First-principles data

L12 NbZn₃ by r2SCAN => second-order elastic constant C44 98.64 GPa, Hill-averaged Poisson ratio 0.253, longitudinal sound speed in the polycrystalline material 5.494 km s⁻¹, transverse elastic wave velocity in the polycrystal 3.157 km s⁻¹, elastic Debye temperature θD 424.8 K
HfSiC2 [R3m] by PET-OMat-S (machine-learned potential) => second-order elastic constant C44 21.94 GPa, Hill-averaged Poisson ratio 0.347, longitudinal sound speed in the polycrystalline material 5.687 km s⁻¹, transverse elastic wave velocity in the polycrystal 2.755 km s⁻¹, elastic Debye temperature θD 388.5 K
In₃PAs₂ [P6₃mc] by GFN1-xTB (tight binding) => second-order elastic constant C44 13.19 GPa
HgSbO₂ [R3̄m] by SevenNet-0 (machine-learned potential) (remark: doubtful: it relaxed to a cell whose proportions differ from the given one's by over 8%) => second-order elastic constant C44 0.45 GPa, Hill-averaged Poisson ratio 0.262